crystal & symmetry & case & method & remark & result \\
\hline
cubic aluminum (Al) & Fm-3m, #225 & Pb on Al's site at the intrinsic stacking fault on (111) & r²SCAN (VASP) & - & relaxation volume far from the fault 16.5 Å³ \\
gas-phase reaction WHCl4 → WCl3 + HCl & - & - & PBE0-D3(BJ) & not checked against measurements; the products need a change of spin & ΔH‡_298K for a single step 180.2 kJ mol⁻¹; molar entropy of activation for one step at 298 K and 1 bar 22 J/(mol K) \\
asymmetric 27.8° grain boundary (2 -8 7)/(-10 4 1) (Σ13) in L12 Ni3Si & - & - & r²SCAN + Landauer transport & this method missed its lab check on pure metals' clean boundaries; may depend on the cell's size & resistance-area product 7.63 fΩ m²; electron reflection coefficient R (mean), (2 -8 7) side incidence 71.0 %; electron reflection coefficient R (mean), (-10 4 1) side incidence 69.8 %; ballistic Landauer conductance per unit area 0.09225 ×10¹⁵ S/m² \\
Al/Ni-terminated NiAl(110) with one Al atom 2.1 Å below the surface replaced by C & - & carbon relaxes away from the ideal site & BEEF-vdW on rescaled rev-vdW-DF2 geometries & the same calculation in rev-vdW-DF2 missed its lab check on pure metals; metastable, as a structure with a displaced host atom lies lower; reference state: metastable, as a structure with a displaced host atom lies lower & impurity segregation energy, E(this site) − E(same site type 4.2 Å deep) -0.58 eV \\